In at an Ta site in a-TaC, mean over sites
functional: RPBE on r²SCAN geometries
remark: not checked against measurements; a learned potential made the glass; some hops differ from the host atom's; only 1 site gave a value; sites were chosen for an easy hop of the host's atom
Q − Q_self for the vacancy hop, with Ta as the self-diffusing atom (barrier difference less binding): -0.61 eV